surface reaction CH3C(C)C(CH2)CH3* + O* ⟶ CH3C(C)C(CH)CH3* + OH* on the Ru(0001) slab
functional: rev-vdW-DF2
remark: this method missed its lab check
activation barrier from reactants adsorbed at infinite separation: 1.44 eV

AlN (wurtzite), Be content 4.17% and Ge content 4.17% of cation sites, zero stress, one Al44Be2Ge2N48 special quasirandom structure (SQS)
functional: DFT-HSE06
remark: the same calculation in r2SCAN+rVV10 missed its lab check
high-frequency dielectric constant perpendicular to the c axis: 4.19
optical dielectric constant along the c-axis: 4.37

bare W(110) vs. a-SiO2 (4.1 OH/nm²), initial uptake of HfCl4 after the inhibitor acetic acid (100 Pa; a full layer wherever it stays), 10 Pa precursor partial pressure
functional: transition-state theory on rev-vdW-DF2//r²SCAN+rVV10 (no better than guessing on published processes)
remark: this method missed its lab check on sticking probabilities; first steps on ideal surfaces, not a film's selectivity; one patch of a glass that a learned potential made; the limits are for a further step that takes 1 s or no time; the slab has a lower form; this approach missed its lab check on selectivity; uptake on SiO2 may be too low; uptake on W(110) is rough
lower bound on the base-10 logarithm of the uptake rate on W(110) relative to SiO2 at 150 °C: -20.1
upper limit of log10(R_W(110)/R_SiO2) for uptake at 150 °C: -12.7

(101) face of alpha-cristobalite SiO2 carrying 4.9 hydroxyls per square nanometre as single silanols, surface O atom (bonded to H and Si, and to Y of the adsorbate; 0.1 Å above the adsorbate-free surface's top heavy atom) beside intact adsorbed YCp3, θ = 0.61 nm⁻²
functional: r²SCAN ΔSCF on r²SCAN+rVV10 geometries
remark: its lab check passed, but had no case like this
oxygen 1s ionisation energy referred to the adsorbate-free surface's vacuum level after calibration against a single measured line: 538.73 eV
O 1s chemical shift referenced to the substrate's own O 1s line: 0.76 eV
ΔBE_initial(O 1s) vs. substrate peak: 0.75 eV
final-state term of ΔEB(O 1s) relative to the substrate peak: 0.01 eV

wolfram in Im-3m, B_i at the 71° mixed 1/2⟨111⟩ dislocation, slip vector 1/2⟨111⟩ on (110), line sense along ⟨111⟩, one defect per 8.2 Å of dislocation length
functional: r²SCAN on PBEsol geometries
remark: this method missed its lab check
binding energy to the dislocation (positive = attractive): 2.89 eV

NH2- and H-passivated Si(100)-(2×1) with one of each on every dimer and the NH2 groups lined up on a single side of the row, reaction Si-H* + SiMe3(NMe2) → Si-SiMe3* + HNMe2 (SiMe3(NMe2) = (dimethylamino)trimethylsilane), supercell area 1.18 nm², p_gas = 10 Pa
functional: transition-state theory on ωB97M-V//r²SCAN+rVV10
remark: r2SCAN+rVV10 missed its lab check on sticking probabilities; a higher saddle may lie on the way; the saddle covers only part of the step; with estimated vibrations
log10 of net reaction events per site per second at 150 °C, disregarding competing reactions: -16.0
log10 of net reaction events per site per second at 250 °C, disregarding competing reactions: -13.6
log10 of net reaction events per site per second at 350 °C, disregarding competing reactions: -11.9
log10 of net reaction events per site per second at 450 °C, disregarding competing reactions: -10.7

tetragonal strontium titanium oxide, Mg substituting for Ti (MgTi), charge -1, spin 1/2, about C1 symmetry, nucleus: Mg with 6 O at 2.02 to 2.10 Å, part of the defect, 2.1 Å from the atom with the most spin
functional: DFT-HSE06
remark: this charge is never the stable one; some of the distortion may be the host's own; the isotropic part lacks core polarization
²⁵Mg Fermi contact term a_iso: 0.69 MHz
dipolar hyperfine constant b(²⁵Mg) with A∥ = a + 2b: -0.44 MHz

AlTi2C in P63/mmc, O bound to the Al vacancy
functional: r²SCAN+rVV10 on rescaled r²SCAN geometries
remark: not checked against measurements
common logarithm of the vacancy content per matrix atom that puts half of the O in O–vacancy complexes at 100 °C: -8.2
common logarithm of the vacancy content per matrix atom that puts half of the O in O–vacancy complexes at 400 °C: -5.0
common logarithm of the vacancy content per matrix atom that puts half of the O in O–vacancy complexes at 800 °C: -3.5